Compound, Space group, Method, Remark, Result
TaPt₂, No. 63, r²SCAN, "metallic, and in good metals electrons carry most of the heat", electronic thermal conductivity by Wiedemann Franz at 300 K 32 W/(m K); bulk over shear modulus 3.11; longitudinal sound speed 4.39 km/s; transverse sound speed 2.08 km/s; mean sound speed 2.34 km/s; Debye temperature 276 K; minimum lattice thermal conductivity 0.75 W/(m K)
Na6CoF8, Fm-3m, r2SCAN+U, -, "electrons per atom (filled shells, Co 3d) 7.2; band centre from the valence band top (filled shells, Co 3d) -2.11 eV; electrons per atom (filled shells, F 2p) 5.8; band centre from the valence band top (filled shells, F 2p) -3.37 eV"